Q: What does DFT-PBE give for WOsP4 (space group Cm)?
A: The mean bond length between the Os site and its 7 nearest neighbours is 2.462 angstrom.